{"compound": "the gas-phase dissociative ionization e⁻ + TiH2Cl → TiH2 + Cl⁺ + 2 e⁻", "method": "PBE0-D3(BJ)//ωB97X-D3(BJ)", "remark": "not checked against measurements", "thermodynamic energy threshold E_thr at 0 K [eV]": 17.62}
{"compound": "gas-phase reaction SnMe2F2 → SnMe2F + F", "method": "ωB97M-V//PBE0-D3(BJ)", "enthalpy of bond dissociation at 298 K [kJ/mol]": 506.4, "Gibbs free energy of reaction at 298 K and 1 bar [kJ/mol]": 464, "Gibbs free energy of reaction at 500 K and 1 bar [kJ/mol]": 434, "Gibbs free energy of reaction at 700 K and 1 bar [kJ/mol]": 404}
{"compound": "GaN", "space_group": "P63mc", "system": "Fe_Ga at a c-type screw threading dislocation, b = [0001], line direction [0001], lowest-energy core found, one defect every 10.4 Å along the line", "method": "DFT (r2SCAN)", "remark": "an electronic state is unsure", "d_min(Fe–X) in bulk, X = any neighboring atom, charge state 0 [Å]": 1.97, "q_Löwdin(Fe), bulk, defect charge 0 [e]": 1.57, "local magnetic moment of Fe in the bulk host, charge state 0 (Hirshfeld partitioning) [Bohr magnetons]": 3.91, "bulk defect relaxation volume (q = 0) [Å^3]": 0.9}
{"compound": "C", "space_group": "Fd-3m", "system": "interstitial Cl", "method": "DFT (r2SCAN)", "r_min(Cl–C), charge state q = +1 [Å]": 1.50, "r_min(Cl–C), charge state q = 0 [Å]": 1.47, "r_min(Cl–C), charge state q = -1 [Å]": 1.44}
{"compound": "In-Ga-Zn oxide (amorphous, 2:2:1 metal atomic ratio)", "system": "O atom (bonded to 3 In; to 4 In without the defect; 3.34 Å from the defect) at interstitial H (charge -1; as a hydroxyl; nearest metals In at 2.5 Å, In at 2.7 Å, Ga at 2.8 Å, In at 2.8 Å and In at 2.9 Å)", "method": "DFT (r2SCAN)", "remark": "not checked against measurements; a learned potential made the glass; metals trap two of the electrons, and in HSE06 such forms are almost never as stable as charge +1; without the cell's charged background, about 0.2 eV higher per unit of positive charge; with the core hole its sign may differ", "initial-state oxygen 1s core-electron binding energy minus its mean value in the film without defects [eV]": -0.65, "O 1s binding energy shift without final-state effects, relative to the same atom in the absence of the defect [eV]": -0.85}
{"compound": "reaction Ru(dmpd)2* → Ru(dmpd)* + dmpd* on Ru(10-11)", "system": "dmpd: 2,4-dimethylpentadienyl", "method": "RPBE//rev-vdW-DF2", "remark": "the path may rise further; only an estimate, as no saddle converged", "Ea,app (from the gas-phase reactant) [eV]": 2.03}
{"compound": "Gd in place of Hf paired with a vacancy of O at the 180° domain wall on (010) in polar orthorhombic (Pca21) HfO2", "system": "with the tetragonal pattern kept and the polar layers in register, charge +1, defect at (0, 0, 0) and (0.25, -0.25, 0.25) of the non-polar parent's cell, 3-fold O site, one defect per 53 Å² of wall, wall moving with oxygen staying in its cation tetrahedron", "method": "r2SCAN on r2SCAN+rVV10 geometries", "remark": "not checked against measurements", "domain-wall motion barrier without the defect, for the same wall area [eV]": 0.282}
{"compound": "ferroelectric orthorhombic HfO2", "system": "Mg_Hf-C_O, charge-state-specific ground-state geometry", "method": "DFT (r2SCAN)", "remark": "the supercell may bias an open shell's anisotropy; not checked against measurements", "lowest principal value of the elastic dipole tensor for q = +1, EF = E_VBM (positive = expansive) [eV]": -5.4, "middle eigenvalue of the elastic dipole tensor, charge state +1, EF at the valence band maximum (positive for lattice expansion) [eV]": 3.6, "largest eigenvalue of the defect force-dipole tensor at charge +1, with the Fermi level at the valence band edge (positive when the defect expands the lattice) [eV]": 9.1}
{"compound": "TiN", "space_group": "Fm-3m", "system": "tungsten diffusion by exchange with a vacancy, Ti-site species + V_Ti pair, chemical-potential range cut off by elemental precipitation or spontaneous vacancies, stability against other compounds not imposed", "method": "RPBE on r2SCAN geometries", "remark": "the same calculation in r2SCAN missed its lab check; diffusion in real samples may be far faster", "activation energy for diffusion including vacancy formation in the titanium-rich limit [eV]": 5.62, "activation energy for diffusion including vacancy formation in the nitrogen-rich limit [eV]": 3.85}
{"compound": "interstitial O near the interface of SiO2 on Si(110)", "system": "0.3 Å into the Si from interface 1, bonded to 3 Si at charge +2, bonded to 2 Si at charge 0", "method": "DFT (r2SCAN)", "remark": "one site in one model; shallow levels aren't counted", "equilibrium charge state for any Fermi level position in the Si gap [e]": 0.00}
{"compound": "GaAs", "space_group": "F-43m", "system": "Se_As at the (110) APB, after lateral translation from the ideal structure, q = +1, ΔE = E(defect at fault) − E(defect in bulk)", "method": "r2SCAN (VASP)", "remark": "not checked against measurements", "site energy at 1.1 Å from the fault center with 1 As and 3 Ga neighbors [eV]": 0.387, "E_site at d = 3.0 Å from the fault center (next to 4 Ga) [eV]": -0.042, "E_site at d = 5.0 Å from the fault center (next to 4 Ga) [eV]": 0.006, "E_site at d = 7.0 Å from the fault center (next to 4 Ga) [eV]": -0.011}
{"compound": "F_O defect in amorphous InGaZnO4", "system": "charge -1, as a fluoride ion, with two electrons trapped near it, with F bonded to Zn at 2.11 Å, In at 2.25 Å, In at 2.33 Å, In at 2.58 Å", "method": "DFT (r2SCAN)", "remark": "a learned potential made the glass", "highest harmonic vibrational frequency of the defect atoms (host fixed) [1/cm]": 345, "QTAIM charge of that F atom [e]": -0.82}
{"compound": "an isolated pair of neutral Mn and Fe atoms", "system": "lowest electronic state found, spin-unrestricted", "method": "scalar-relativistic r2SCAN", "Nα − Nβ at R = 1.3 Å": 3, "Nα − Nβ at R = 1.4 Å": 3, "Nα − Nβ at R = 1.5 Å": 3, "Nα − Nβ at R = 2 Å": 9, "Nα − Nβ at R = 2.2 Å": 9}
{"compound": "SiClF3* ⟶ SiF3* + Cl* at the Ni-terminated (100) facet of δ-phase Ni2Si (lattice constants b < a < c)", "method": "rev-vdW-DF2", "remark": "this method missed its lab check", "forward activation barrier from the adsorbed reactant [eV]": 0.32, "Ea,app (from the gas-phase reactant) [eV]": -0.17}
{"compound": "Cu3Sn", "space_group": "P63/mmc", "system": "single-crystalline, (10-11) top surface, in-plane current with I ⟂ [-12-10], specularity parameter p = 0 at all surfaces", "method": "r2SCAN + a Boltzmann size-effect model", "remark": "not checked against measurements; its bulk resistivity comes from a calculation that missed its lab check", "ρ(295 K) of a square wire, w = h = 5 nm [μΩ·cm]": 28.1, "ρ(295 K) of a square wire, w = h = 10 nm [μΩ·cm]": 17.4, "ρ(295 K) of a square wire, w = h = 20 nm [μΩ·cm]": 12.0}
{"compound": "α-cristobalite SiO2(101) with a surface fluorine density of 4.9 nm⁻²", "system": "etch step (*O)2SiF2 + HF(g) → (*O)SiF3 + *OH (HF breaking the Si-O back bond; once the site has reacted with 1 HF), lateral cell size: 1.63 nm²", "method": "HSE06-D3(BJ)//r2SCAN+rVV10 with a ωB97M-V cluster correction", "remark": "not checked against measurements", "energy change on adsorption of the intact reactant (negative if bound) [eV]": -0.16, "reaction energy ΔEr (product relative to isolated reactants) [eV]": -0.16}